Simulation summary

InGaV2O8 in C2/m
functional: PBEsol0
remark: doubtful: it includes the strain energy of another functional's geometry
alloy formation enthalpy from the Cmcm parent compounds InVO4 and GaVO4: -0.830 meV atom⁻¹